Computed values

r2SCAN+D4 gives tolovkite (IrSbS) a density ρ of 10.37 g/cc and a signed distance to the hull of all other phases (positive above) of -119 meV per atom. Experimentally, IrSbS (P213) has a density of 10.45 g/cm³ (pyrite type, 298 K, ordered, X-ray density).

DFT (r2SCAN) predicts that ordered Hf₀.₈₇₅Ti₀.₁₂₅O₂ (P4̄m2) has an E_form of -3.69 eV/atom.

r2SCANh predicts that In5SnIrSi2O8S (I4) has a mean atomic volume of 15.0 Å^3/atom.

SCAN gives calcium indium sulfide (CaIn₂S₄) (Cccm) a computed lowest direct bandgap of 2.68 eV. Measurements on CaIn2S4 (Fd-3m) find an optical gap of 2.03 eV (powder, direct, hydrothermal microspheres, UV-Vis DRS Tauc plot).